DFT results

Task: estimate the HSE06@PBE result for BaCaHf₂O₆ (space group P4/mmm, no. 123) (9 GPa).
Answer: calculated energy gap 5.48 eV

Q: What does DFT (PBEsol) give for AlN (aluminum nitride) (space group F-43m, no. 216)?
A: The direction-averaged optical dielectric constant is 4.606, the isotropically averaged refractive index n(λ → ∞) is 2.146 and the signed birefringence (nε − nω) is 0.000.
Experimentally, it has an electronic permittivity of 4.2 (zinc blende). Experimentally, AlN (wurtzite, P63mc) has a refractive index of 2.15 (300 K, infrared).